Calculated properties

| crystal | symmetry | case | method | remark | reciprocal of the direction-averaged inverse hole effective mass [m_e] |
|---|---|---|---|---|---|
| CsI6RbTe | F-43m | +4.5% uniaxial deformation along [001], cell otherwise fixed | DFT (PBE) | doubtful | 0.954 |
| h-BN | P63/mmc | +2% biaxial strain in the (0001) plane | DFT (LDA) | doubtful | 0.941 |